Formula; Case; Theory; Remark; Reaction energy (each species adsorbed separately) [eV]
step in which adsorbed CHC(O)CHCC and adsorbed O react to give adsorbed CCCHC(C)O and adsorbed OH on Rh(100); -; rev-vdW-DF2; not checked against measurements; -0.06
the reaction CH3CH2I* → CH2CH2I* + H* on Ir(111) precovered with 3.1 acac per nm²; 1.61 nm² cell, acac: acetylacetonate; rev-vdW-DF2; "not checked against measurements; the layer rearranges into a higher form than its reference, and a lower one may exist; an adsorbed state may be short-lived; the layer rearranges into a lower form than its reference; the layer has a lower arrangement that the search missed; the search may have missed a lower arrangement of the layer"; -0.06